Simulation summary

- TlCl in Pnma, No. 62: r2SCAN+rVV10 magnetic moment per atom 0.00 μ_B/atom
- U3Ir3Sb4 in I-43d: DFT (r2SCAN) (remark: the magnetic order is undecided) largest atom-resolved magnetic moment 2.06 μ_B, magnetization 0.12 T, abs(P(EF)) 11 %, energetic preference for ferromagnetism over the lowest-lying alternative ordering -46 meV per magnetic atom